First-principles data

Formula  Space group  Theory  Remark  Density of states within about 0.4 eV of the Fermi level [states/eV per atom]
Ca5InSi2  Fmmm  LDA (VWN)  doubtful: the average over energy may be far from the value at the Fermi level itself, and can even change the other way  0.624